Simulation summary

According to r2SCAN on r2SCAN+rVV10 geometries, reacted SiH2I2 (split into SiH (on Pd), H (on Pd) and 2 × I (on Pd)) on pristine Pd(111) (coverage = 0.95/nm2) (remark: other products may be lower) has a work function Φ of the adsorbate/substrate system of 4.84 eV.

At the r2SCAN on r2SCAN+rVV10 geometries level, the adsorbed product of the step Cu(acac)2 → Cu(acac)* + acac* on pristine Rh(111) (coverage = 1.01/nm2) (remark: the product may have lower forms) shows a work function Φ of the adsorbate/substrate system of 4.03 eV.

According to r2SCAN on r2SCAN+rVV10 geometries, the adsorbed product of the step InMe3 → InMe2* + Me* on pristine Pt(111) (coverage = 0.94/nm2) (remark: the program warned about the relaxation's electronic state; the product may have lower forms) has a work function Φ of the adsorbate/substrate system of 5.11 eV.

According to r2SCAN on r2SCAN+rVV10 geometries, intact adsorbed SiBr4 on bare Ru(0001) (coverage 0.99 per nm²) (remark: at best metastable, as a reacted form is lower) has a work function Φ of the adsorbate/substrate system of 4.13 eV.

According to r2SCAN on r2SCAN+rVV10 geometries, reacted HfCp(NMe2)3 (split into C6H18HfN3 (on Si and Ti) and C5H5 (on Ti)) on clean (001) face of TiSi2 in the C54 structure (coverage = 0.64/nm2) (remark: the thin slab distorts; the surface is metastable, as it has a lower form; other products may be lower) has a work function Φ of the adsorbate/substrate system of 3.22 eV.